Cd2SnSiP4 in I-4
functional: r²SCAN
net spin moment: 0.00 μ_B/atom

CsBa2Al2F11 in I4/mmm
functional: r²SCAN
net spin moment: 0.00 μ_B/atom

Ce8Gd2O19 in P-4m2
functional: r2SCAN+U
net spin moment: 0.00 μ_B/atom

AlNb3O9 in C2/c
functional: r²SCAN
net spin moment: 0.00 μ_B/atom

MgPd8Sn2 in Immm
functional: r²SCAN
net spin moment: 0.00 μ_B/atom

BSe2 in P21/c
functional: HSE06+D3
net spin moment: 0.00 μ_B/atom

Ag2GeTeS2 in Imm2
functional: r²SCAN
net spin moment: 0.00 μ_B/atom

MgZn2Se3 in Cc
functional: HSE
net spin moment: 0.00 μ_B/atom

Ti2In2N in P-3m1
functional: r²SCAN
net spin moment: 0.00 μ_B/atom

Mn7AuN2 in P4/mmm
functional: r²SCAN
net spin moment: 1.69 μ_B/atom

Sc2NiSi in P21/m
functional: r²SCAN
net spin moment: 0.00 μ_B/atom

Zr2S in Pnnm
functional: r²SCAN
net spin moment: 0.00 μ_B/atom

Janus SnSeS in P3m1
functional: r2SCAN+rVV10
net spin moment: 0.00 μ_B/atom

NdSmMn4Ge4 in P4/mmm
functional: r²SCAN
remark: 4f moments left out
net spin moment: 0.00 μ_B/atom

Pt3Te2 in R32
functional: r2SCAN+rVV10
net spin moment: 0.00 μ_B/atom

LaCdAl in C2/m
functional: r²SCAN
net spin moment: 0.00 μ_B/atom

Mg2SnSiAs4 in I-4
functional: r2SCAN+rVV10
net spin moment: 0.00 μ_B/atom

ErCo3Ga2 in P6/mmm
functional: r²SCAN
remark: 4f moments left out
net spin moment: 0.00 μ_B/atom

HgCdTe2 in R3m
functional: r2SCAN+rVV10
net spin moment: 0.00 μ_B/atom

Ba2OTe in P4/nmm
functional: r²SCAN
net spin moment: 0.00 μ_B/atom

BaCuP in P63/mmc
functional: r²SCAN
net spin moment: 0.00 μ_B/atom

Zr5GaSb3 in P63/mcm
functional: r²SCAN
net spin moment: 0.00 μ_B/atom

SbSiTe3 in R-3
functional: r²SCAN
net spin moment: 0.00 μ_B/atom

Y2SeS2 in Immm
functional: r²SCAN
net spin moment: 0.00 μ_B/atom

Li4SrP2 in R-3m
functional: r²SCAN
net spin moment: 0.00 μ_B/atom

TiNiAs in Pnma
functional: r2SCAN+rVV10
net spin moment: 0.00 μ_B/atom

Mn3C in Pnma
functional: r²SCAN
remark: the magnetic order is undecided
net spin moment: 0.67 μ_B/atom

Li2Co(CO3)2 in Fdd2
functional: r²SCAN
net spin moment: 0.00 μ_B/atom

Gd6NiTe2 in P-62m
functional: r²SCAN
net spin moment: 5.30 μ_B/atom

Ca3ScAu4 in Im-3m
functional: r²SCAN
net spin moment: 0.00 μ_B/atom

Cu2GaBS4 in I-4
functional: r2SCAN+rVV10
net spin moment: 0.00 μ_B/atom

orthorhombic MnCoSi
functional: r²SCAN
net spin moment: 1.32 μ_B/atom